Calculated properties

When recoil-free γ-ray resonance absorption by gold-197 in Au₂Y₆N in P2₁/c, No. 14 is calculated with r2SCAN, the electric quadrupole splitting at the gold nucleus is 1.27 mm/s, the electric field gradient Vzz at Au is 11.8 ×10²¹ V/m² and the ηQ(Au) is 0.34.

We ran r2SCAN + SOC on C₅H₁₁MnNO₆ in Cc, No. 9 and found that its MAE density is 0.0015 MJ/m³ and its E_MAE is 0.0020 meV per magnetic atom.

We ran r2SCAN + SOC on TiVCrMn in P4mm and found that its Cr orbital magnetic moment (spin quantization axis along a) is -0.010 Bohr magnetons and its Mn orbital magnetic moment (spin quantization axis along a) is 0.009 Bohr magnetons.

When C₅H₉N₂O₈Tm in C222₁, No. 20 is calculated with r2SCAN+rVV10, the 1D u_rms(N) at 298 K is 0.192 angstrom, the 1D u_rms(H) at 298 K is 0.271 angstrom, the 1D u_rms(Tm) at 298 K is 0.091 angstrom, the 1D u_rms(C) at 298 K is 0.145 angstrom and the 1D u_rms(O) at 298 K is 0.149 angstrom.

We ran r2SCAN with HSE06 band edges on manganese substituting for tungsten in WLu₂O₆ in P2₁2₁2₁, No. 19 (growth conditions most conducive to defect formation) and found that its defect formation energy ΔHD,q (q = +1, EF = EV) is 2.10 eV, its defect formation energy ΔHD,q (q = 0, EF = EV) is 3.06 eV, its defect formation energy ΔHD,q (q = -1, EF = EV) is 4.60 eV, its defect formation energy ΔHD,q (q = -2, EF = EV) is 6.51 eV and its defect formation energy ΔHD,q (q = -3, EF = EV) is 11.07 eV.

When PtZr₄Si in P4/mcc, No. 124 is calculated with r2SCAN, the energy above the convex hull is 31 meV/atom, the cohesive energy (E_coh) is 6.31 eV/atom, the DOS at the Fermi level is 0.64 per eV per atom and the Sommerfeld constant without mass enhancement is 9.06 mJ/(mol K²).

We ran r2SCAN on Pr(SO4)(OH) in P21/c (at 300 K) and found that its percentage share of four-phonon interactions in the scattering of heat-conducting phonons is 9 and its 100 × κC/(κP + κC) is 13.

We ran r2SCAN + SOC on chromium orthoniobate (CrNbO₄) in C2/m, No. 12 and found that its m_orb(Cr) for M ∥ [201] is -0.026 Bohr magnetons.